Calculated properties

Within r2SCAN ΔSCF, an O atom (of a hydroxyl; neighbours In at 2.14 Å (which has 5 O), In at 2.17 Å (6 O); H at 0.966 Å; 0.97 Å from the defect) at interstitial H (charge +1; as a hydroxyl; nearest metals In at 2.8 Å, Zn at 2.8 Å, In at 2.9 Å, Ga at 3.4 Å and In at 3.7 Å) in non-crystalline In–Ga–Zn oxide with [In]:[Ga]:[Zn] = 10:1:1 (remark: a learned potential made the glass; includes a lasting rearrangement of the glass; without the cell's charged background, about 0.2 eV higher per unit of positive charge) is found to have a core-level O 1s binding-energy shift (relative to its element's mean in the defect-free film) of 1.36 eV.
Within LAK ΔSCF on r2SCAN geometries, an O atom (of a hydroxyl; neighbours Ga at 1.82 Å (which has 4 O), In at 2.20 Å (4 O); H at 0.979 Å; 0.98 Å from the defect) at interstitial H (charge -1; as a hydroxyl; nearest metals Ga at 2.4 Å, In at 2.8 Å, In at 3.0 Å, In at 3.2 Å and Ga at 3.2 Å) in non-crystalline In–Ga–Zn oxide with [In]:[Ga]:[Zn] = 3:2:1 (remark: a learned potential made the glass; it may ionize in a larger cell; metals trap two of the electrons, and in HSE06 such forms are almost never as stable as charge +1; includes a lasting rearrangement of the glass; without the cell's charged background, about 0.2 eV higher per unit of positive charge) is found to have a core-level O 1s binding-energy shift (relative to its element's mean in the defect-free film) of 1.03 eV.
An O atom (bonded to C, and to Ga of the surface; accepting an H bond from O) of intact adsorbed acetylacetone (enol) on clean In<sub>0.5</sub>Ga<sub>0.5</sub>As(110) surface (coverage 0.69 per nm²) was studied in HSE06 ΔSCF on r2SCAN+rVV10 geometries (remark: not checked against measurements; the alloy is an ordered stand-in; less sure, as electrons probably drifted into a level that the hole pulls down), where its core-level O 1s binding-energy shift (relative to O bonded to C in gaseous Hacac) equals 0.20 eV.
Within PBEsol ΔSCF on HSE06 geometries, an O atom (bonded to 2 Hf at 1.91 to 1.95 Å with an angle of 141°; 5.1 Å from the defect's centre; 1.0 Å into the monoclinic HfO2 from the interface) at interstitial H (charge -1; 4.2 Å into the monoclinic HfO2 from the interface) in a stack of monoclinic HfO2(001) on amorphous SiO2 (remark: atoms' shifts narrowly missed their lab check; one small model of the interface) is found to have a core-level O 1s binding-energy shift (relative to the mean line inside the monoclinic HfO2 without the defect) of -0.68 eV, an initial-state part of the O 1s shift (relative to the mean line inside the monoclinic HfO2 without the defect) of -0.78 eV and a final-state (screening) part of the O 1s shift (relative to the mean line inside the monoclinic HfO2 without the defect) of 0.10 eV.
Within HSE06 ΔSCF on r2SCAN geometries, an O atom (neighbours Ga at 1.82 Å (which has 4 O), Ga at 1.95 Å (4 O), Zn at 1.99 Å (4 O)) in a-GaZnO (Ga:Zn = 5:1) (defect-free, quenched sample 6) (remark: not checked against measurements; a learned potential made the glass) is found to have a core-level O 1s binding-energy shift (relative to its element's mean in the defect-free film) of -0.12 eV.
Cl<sub>O</sub>-Nb<sub>Zr</sub> in monoclinic zirconium(IV) oxide (charge -2, on the O site with 3 Zr at 2.05 to 2.16 Å, atom: O with 3 Zr at 2.04 to 2.28 Å and 1 Nb at 2.23 Å, 2.2 Å from the defect) was studied in r2SCAN ΔSCF (remark: such values missed their lab check), where its core-level O 1s binding-energy shift (relative to the same site in the perfect crystal) equals -0.75 eV, its core-level O 1s binding-energy shift (relative to the mean over O's sites in the perfect crystal) equals -0.53 eV, its initial-state part of the O 1s shift (relative to the same site in the perfect crystal) equals -0.54 eV and its final-state (screening) part of the O 1s shift (relative to the same site in the perfect crystal) equals -0.21 eV.
Within r2SCAN ΔSCF, Al on La's site next to interstitial H in hexagonal La2O3 (space group P-3m1) (charge -1, atom: O with 5 La at 2.41 to 2.87 Å, 3.6 Å from the defect) (remark: such values missed their lab check) is found to have a core-level O 1s binding-energy shift (relative to the same site in the perfect crystal) of -0.37 eV, a core-level O 1s binding-energy shift (relative to the mean over O's sites in the perfect crystal) of -0.63 eV, an initial-state part of the O 1s shift (relative to the same site in the perfect crystal) of -0.43 eV and a final-state (screening) part of the O 1s shift (relative to the same site in the perfect crystal) of 0.06 eV.
Within LAK ΔSCF on r2SCAN geometries, an O atom (of a hydroxyl; neighbours Zn at 1.96 Å (which has 4 O), In at 2.03 Å (4 O); H at 0.993 Å; 0.99 Å from the defect) at interstitial H (charge +1; as a hydroxyl; nearest metals Zn at 2.5 Å, Ga at 2.7 Å, In at 2.8 Å, Zn at 3.0 Å and Zn at 3.1 Å) in non-crystalline In–Ga–Zn oxide with [In]:[Ga]:[Zn] = 1:3:6 (remark: a learned potential made the glass; without the cell's charged background, about 0.2 eV higher per unit of positive charge) is found to have a core-level O 1s binding-energy shift (relative to its element's mean in the defect-free film) of 1.01 eV.
Within r2SCAN ΔSCF on HSE06 geometries, an O atom (bonded to 2 Si at 1.63 to 1.64 Å with an angle of 157°; 2.2 Å from the defect's centre; 3.5 Å into the amorphous SiO2 from the interface) at an O vacancy (charge 0; 2.6 Å into the amorphous SiO2 from the interface) in a stack of heterostructure of SiO<sub>2</sub> on 4H-SiC with (1-100) substrate orientation (remark: atoms' shifts narrowly missed their lab check; one small model of the interface) is found to have a core-level O 1s binding-energy shift (relative to the same atom without the defect) of -0.21 eV.
Within PBEsol ΔSCF on r2SCAN geometries, Ca<sub>Hf</sub>-S<sub>O</sub> in monoclinic hafnium(IV) oxide (charge +2, on the O site with 3 Hf at 2.04 to 2.14 Å, atom: O with 1 S at 1.65 Å, 2 Hf at 2.09 to 2.48 Å and 1 Ca at 2.32 Å, 1.6 Å from the defect) (remark: such values missed their lab check) is found to have a core-level O 1s binding-energy shift (relative to the same site in the perfect crystal) of 2.33 eV and a core-level O 1s binding-energy shift (relative to the mean over O's sites in the perfect crystal) of 2.09 eV.
Within r2SCAN ΔSCF, an O atom (neighbours Ga at 1.92 Å (which has 4 O), In at 2.15 Å (5 O), In at 2.25 Å (6 O), In at 2.34 Å (6 O); 3.96 Å from the defect) at an O vacancy (charge +2; the missing O was bonded to 1 In and 2 Ga; nearest metals Ga at 2.1 Å, In at 2.3 Å, Ga at 2.4 Å, Ga at 3.0 Å and In at 3.5 Å) in a-InGaO (In:Ga = 1:1) (remark: not checked against measurements; a learned potential made the glass; without the cell's charged background, about 0.2 eV higher per unit of positive charge) is found to have a core-level O 1s binding-energy shift (relative to its element's mean in the defect-free film) of 0.19 eV.
Within LAK ΔSCF on r2SCAN geometries, an O atom (neighbours Ga at 1.98 Å (which has 5 O), Ga at 2.03 Å (5 O), In at 2.22 Å (6 O), In at 2.24 Å (6 O)) in a-InGaO (In:Ga = 3:1) (defect-free, quenched sample 7) (remark: not checked against measurements; a learned potential made the glass) is found to have a core-level O 1s binding-energy shift (relative to its element's mean in the defect-free film) of 0.17 eV.
Within HSE06 ΔSCF, an O atom (bonded to 1 H at 1.00 Å, 1 Al at 1.84 Å and 1 Ga at 1.93 Å; bonded to the added H; 0.8 Å into the amorphous Al2O3 from the interface at the Ga face (0001) of GaN) at an O vacancy with added 2 H (charge +4; 1.7 Å into the amorphous Al2O3 from the interface at the Ga face (0001) of GaN) in a stack of Al<sub>2</sub>O<sub>3</sub> on (0001) GaN (remark: atoms' shifts narrowly missed their lab check; one small model of the interface; the glass has partly ordered; includes a wider rearrangement of the stack; the passivant doesn't stay bonded at the defect) is found to have a core-level O 1s binding-energy shift (relative to the mean line inside the amorphous Al2O3 without the defect) of 2.28 eV.
An O atom (neighbours Ga at 1.91 Å (which has 4 O), Zn at 1.92 Å (4 O), Zn at 1.98 Å (4 O), Zn at 2.17 Å (4 O); 3.84 Å from the defect) at an O vacancy (charge 0; the missing O was bonded to 2 Ga and 1 Zn; nearest metals Ga at 1.5 Å, Ga at 1.7 Å, Ga at 3.5 Å, Ga at 3.6 Å and Zn at 3.6 Å) in a-GaZnO (Ga:Zn = 1:1) was studied in LAK ΔSCF on r2SCAN geometries (remark: not checked against measurements; a learned potential made the glass; includes a lasting rearrangement of the glass), where its core-level O 1s binding-energy shift (relative to its element's mean in the defect-free film) equals -0.24 eV.
Within HSE06 ΔSCF on r2SCAN geometries, an O atom (neighbours Ga at 1.84 Å (which has 4 O), Ga at 1.86 Å (4 O), Ga at 2.05 Å (5 O), In at 2.50 Å (7 O)) in amorphous In-Ga-Zn oxide (In:Ga:Zn = 1:4:1) (defect-free, quenched sample 5) (remark: not checked against measurements; a learned potential made the glass) is found to have a core-level O 1s binding-energy shift (relative to its element's mean in the defect-free film) of 0.58 eV.
An O atom (in C6H15O6Si; bonded to C and O) of the adsorbed product of the step O-Si(OEt)3* + O3 → O-Si(OEt)2(OCHMe-OOOH)* (earlier: Si(OEt)4 binds at O-H and loses OEt as EtOH) on (101) surface of α-cristobalite SiO<sub>2</sub> with a single-silanol density of 4.9 nm⁻² (coverage 0.61 per nm²) was studied in PBEsol ΔSCF on r2SCAN+rVV10 geometries (remark: not checked against measurements; the product may have lower forms), where its core-level O 1s binding-energy shift (relative to O bonded to O in gaseous O3) equals -2.29 eV.
Within LAK ΔSCF on r2SCAN geometries, an O atom (of a hydroxyl; neighbours Zn at 2.00 Å (which has 4 O), Zn at 2.03 Å (3 O), Zn at 2.05 Å (4 O); H at 0.998 Å; 1.0 Å from the defect) at interstitial H (charge -1; as a hydroxyl; nearest metals Zn at 2.4 Å, Zn at 2.4 Å, Zn at 2.4 Å, Zn at 2.7 Å and Ga at 2.9 Å) in a-GaZnO (Ga:Zn = 1:2) (remark: a learned potential made the glass; it may ionize in a larger cell; metals trap two of the electrons, and in HSE06 such forms are almost never as stable as charge +1; includes a lasting rearrangement of the glass; without the cell's charged background, about 0.2 eV higher per unit of positive charge) is found to have a core-level O 1s binding-energy shift (relative to its element's mean in the defect-free film) of 0.98 eV.
An O atom (bonded to 1 B at 1.36 Å and 1 Si at 1.63 Å with an angle of 141°; bonded to the added B; 1.7 Å into the amorphous SiO2 from the interface) at a Si dangling bond (backed by two O and one Si) with B in place of the Si (charge 0; 1.1 Å into the amorphous SiO2 from the interface) in a stack of SiO<sub>2</sub>/strained-Si<sub>0.75</sub>Ge<sub>0.25</sub>(110) (in-plane lattice constant of Si) was studied in HSE06 ΔSCF (remark: atoms' shifts narrowly missed their lab check; one small model of the interface), where its core-level O 1s binding-energy shift (relative to the mean line inside the amorphous SiO2 without the defect) equals -0.35 eV.
An O atom (in C8H20N2OTa; bonded to H and Ta) of the adsorbed product of the step O-Ta(NtBu)(NEt2)2* + H2O → O-Ta(NtBu)(NEt2)(OH)* + HNEt2 (earlier: Ta(NtBu)(NEt2)3 binds at O-H and loses NEt2 as HNEt2) on amorphous Ta2O5 with 4.7 OH per nm² (coverage 0.79 per nm²) was studied in HSE06 ΔSCF on r2SCAN+rVV10 geometries (remark: not checked against measurements; one small patch, and a learned potential made the glass; the surface is metastable, as it has a lower form; the product may have lower forms), where its core-level O 1s binding-energy shift (relative to O bonded to 2 H in gaseous H2O) equals -2.94 eV.
Within PBEsol ΔSCF on r2SCAN geometries, an O atom (bonded to 1 Mo at 2.01 Å and 2 Hf at 2.03 to 2.05 Å; 2.9 Å from the defect's centre; 1.9 Å into the monoclinic HfO2(010) from the electrode's outer plane) at N on O's site (1.7 Å into the monoclinic HfO2(010) from the electrode's outer plane) in a stack of Mo(110)/monoclinic HfO<sub>2</sub>(010)/Mo(110) with an excess of 5.6 O atoms nm⁻² (remark: atoms' shifts narrowly missed their lab check; one small model of the interface; the shift's zero is unsure by a few tenths of an eV) is found to have a core-level O 1s binding-energy shift (relative to the mean line 3 to 5.5 Å from the metal in the monoclinic HfO2(010) without the defect) of -0.97 eV, an initial-state part of the O 1s shift (relative to the mean line 3 to 5.5 Å from the metal in the monoclinic HfO2(010) without the defect) of -0.55 eV and a final-state (screening) part of the O 1s shift (relative to the mean line 3 to 5.5 Å from the metal in the monoclinic HfO2(010) without the defect) of -0.42 eV.
Within PBEsol ΔSCF on HSE06 geometries, an O atom (bonded to 2 Zr at 2.02 to 2.06 Å and 1 Hf at 2.20 Å; 2.0 Å from the defect's centre; 3.5 Å into the amorphous Hf0.5Zr0.5O2 from the interface) at an O vacancy (charge 0; 2.7 Å into the amorphous Hf0.5Zr0.5O2 from the interface) in a stack of a-Hf<sub>0.5</sub>Zr<sub>0.5</sub>O<sub>2</sub>-coated a-SiO<sub>2</sub> (remark: atoms' shifts narrowly missed their lab check; one small model of the interface) is found to have a core-level O 1s binding-energy shift (relative to the same atom without the defect) of 0.21 eV, an initial-state part of the O 1s shift (relative to the same atom without the defect) of 0.33 eV and a final-state (screening) part of the O 1s shift (relative to the same atom without the defect) of -0.12 eV.
A hydroxyl's O at interstitial H (charge +1) in amorphous In-Ga-Zn oxide (In:Ga:Zn = 1:3:2) was studied in HSE06 ΔSCF on r2SCAN geometries (remark: a learned potential made the glass; without the cell's charged background, about 0.2 eV higher per unit of positive charge; some sites include a lasting rearrangement of the glass), where its core-level O 1s binding-energy shift (relative to its element's mean in the defect-free film, mean over the 6 sites where it's bonded to 1 In and 1 Ga) equals 1.42 eV, its core-level O 1s binding-energy shift (relative to its element's mean in the defect-free film, mean over the 4 sites where it's bonded to 1 In, 1 Ga and 1 Zn) equals 1.62 eV, its core-level O 1s binding-energy shift (relative to its element's mean in the defect-free film, mean over the 3 sites where it's bonded to 1 In and 1 Zn) equals 0.86 eV and its core-level O 1s binding-energy shift (relative to its element's mean in the defect-free film, mean over the 5 sites where it's bonded to 1 In and 2 Zn) equals 1.40 eV.
An O atom (neighbours Ga at 1.81 Å (which has 4 O), Ga at 1.84 Å (4 O), Ga at 2.06 Å (6 O)) in a-InGaO (In:Ga = 1:5) (defect-free, quenched sample 3) was studied in HSE06 ΔSCF on r2SCAN geometries (remark: not checked against measurements; a learned potential made the glass), where its core-level O 1s binding-energy shift (relative to its element's mean in the defect-free film) equals 0.19 eV.
An O atom (in C6H5CoO; bonded to C, and to 3 Ti of the surface) of the adsorbed product of the step CoCp(CO)2 → Co(C5H5)(CO)* + CO* on clean (0001) surface of titanium (coverage 0.84 per nm²) was studied in PBEsol ΔSCF on r2SCAN+rVV10 geometries (remark: not checked against measurements; the product may have lower forms), where its core-level O 1s binding-energy shift (relative to O bonded to C in gaseous CoCp(CO)2, after adding the adsorbate-free surface's work function) equals -2.25 eV.